DFT results

t-HfO2 (101) slab in vacuum (P42/nmc, 5 cation layers), Miller indices referred to a 3.6 × 3.6 × 5.2 Å cell, 5 H2O adsorbed per 45 Å² surface cell on each side | r2SCAN+rVV10 (remark: not checked against measurements; it may have no barrier to the lower form; only metastable) | mean metal–ligand bond length of surface OH species attached to 3 metal centres: 2.29 Å | average Bader charge of surface OH bonded to 3 cations: -0.69 e